DFT results

DFT (PBEsol) run on CdS in F-43m, in shear on (111) along [1-10], other stresses relaxed finished: true stress in shear at 21% strain = 2.03 GPa, true stress in shear at 24.5% strain = 2.19 GPa, true stress in shear at 28% strain = 2.32 GPa, true stress in shear at 31.5% strain = 2.40 GPa, true stress in shear at 35% strain = 2.40 GPa, true stress in shear at 38.5% strain = 2.18 GPa
RPBE run on RuSi in Pm-3m, in shear on (110) along [001], other stresses relaxed finished: true stress in shear at 1.4% strain = 0.92 GPa, true stress in shear at 3.5% strain = 2.43 GPa, true stress in shear at 7% strain = 5.26 GPa, true stress in shear at 10.5% strain = 8.15 GPa
RPBE run on Al3Ni2 in P-3m1, #164, D5₁₃, shear plane (10-11), shear direction [-12-10], other five stress components held at zero (remark: the indices depend on the axes' setting, which may be turned 180° about c from the usual one) finished: true stress in shear at 21% strain = 13.4 GPa, true stress in shear at 24.5% strain = 14.2 GPa, true stress in shear at 26.2% strain = 14.2 GPa, true stress in shear at 28% strain = 14.2 GPa, true stress in shear at 31.5% strain = 12.7 GPa
DFT (r2SCAN) run on gallium arsenide in F-43m, #216, ordered alloy with Bi substituting for 1 of 8 As atoms, charge-neutral Ga8As7Bi cell with F-43m symmetry, sheared on the (111) plane in the [11-2] direction, remaining stresses relaxed to zero finished: true stress in shear at 1.4% strain = 0.49 GPa, true stress in shear at 3.5% strain = 1.18 GPa, true stress in shear at 7% strain = 2.21 GPa, true stress in shear at 10.5% strain = 3.09 GPa, true stress in shear at 14% strain = 3.82 GPa, true stress in shear at 17.5% strain = 4.40 GPa
DFT (r2SCAN) run on aluminum nitride in P6_3mc, #186, ordered alloy with Sb substituting for 1 of 8 N atoms, B4 parent lattice, cell formula Al8N7Sb, cell symmetry P3m1, total charge 0, shear plane (10-10), shear direction [-12-10], all other stresses zero finished: true stress in shear at 1.4% strain = 1.27 GPa, true stress in shear at 3.5% strain = 3.17 GPa, true stress in shear at 7% strain = 6.08 GPa, true stress in shear at 10.5% strain = 8.44 GPa, true stress in shear at 14% strain = 9.69 GPa, true stress in shear at 17.5% strain = 9.71 GPa
DFT (PBEsol) run on zinc oxide in P6_3mc, #186, B4 structure, shear plane (0001), shear direction [1-100], other stresses relaxed to a constant 2 GPa hydrostatic tension, stress and strain as increments from the hydrostatic state finished: true stress in shear at 21% strain = 6.80 GPa, true stress in shear at 24.5% strain = 7.52 GPa, true stress in shear at 28% strain = 8.06 GPa, true stress in shear at 31.5% strain = 8.41 GPa, true stress in shear at 33.3% strain = 8.44 GPa, true stress in shear at 35% strain = 8.42 GPa
RPBE run on ruthenium(IV) oxide in P4_2/mnm, #136, rutile structure, shear on the (110) plane in the [001] direction, remaining stresses relaxed to zero finished: true stress in shear at 21% strain = 21.1 GPa, true stress in shear at 24.5% strain = 23.4 GPa
RPBE run on Pd2Si in P-62m, Fe2P-type structure, in shear on (0001) along [-12-10], other stresses relaxed finished: true stress in shear at 15.4% strain = 8.84 GPa, true stress in shear at 17.5% strain = 8.60 GPa, true stress in shear at 21% strain = 7.77 GPa
DFT (r2SCAN) run on vanadium disilicide in P6_222, #180, C40-type structure, fully relaxed shear deformation in the (11-21)[-12-1-3] system finished: true stress in shear at 21% strain = 23.1 GPa, true stress in shear at 22.8% strain = 23.0 GPa, true stress in shear at 24.5% strain = 22.1 GPa